Simulation summary

A neutral Pt-on-Ga antisite (Pt_Ga) (site 2 of 3) in Ca2PtZn3Ga4 (space group P-4m2) (30-atom cell, from the pure elements) was studied in DFT-PBEsol, where its E_form equals -0.82 eV.
A neutral vacant Nb site (Va_Nb) (site 2 of 2) in ZrNb4CrC6 (space group P2/m) (24-atom cell, from the pure elements) was studied in r2SCAN+rVV10 (remark: not the ground state; doubtful: it includes the strain energy of another functional's geometry), where its E_form equals 6.33 eV.